DFT results

GGA-PBE run on Al2 As1 Sb1 (R3m) finished: calculated widest DOS gap near the Fermi level EF = 0.662 eV, calculated HOMO-LUMO gap = 0.662 eV
GGA-PBEsol run on Cr2 Hf1 N6 Zr3 (P-62m) finished: magnetic moment = 0.19 μB per atom
PBE+D3(BJ) run on Mo3 S7 Se1 W1 (P3m1) finished: cell parameter a = 3.166 angstrom, lattice constant c = 24.37 angstrom
GGA-PBEsol run on Pb1 Se4 Sn3 (Pm-3m), neutral vacancy on the selenium sublattice (next to 6 Sn), 32-atom cell, μi = μi(pure element) (remark: doubtful) finished: formation energy E_f = 2.17 eV